Simulation summary

* (10-10) TiCoGe surface in #186, t_film = 3.4 Å: GGA-PBEsol density of states within about 0.2 eV of the Fermi level 1.336 states/eV per atom, spin polarisation near the Fermi level -8.89 %, largest spin moment on one atom 0.884 μB
* (110) Hf2MnIr surface in #123, t_film = 4.5 Å: HSE density of states within about 0.2 eV of the Fermi level 0.463 states/eV per atom, spin polarisation near the Fermi level 12.18 %, largest spin moment on one atom 3.912 μB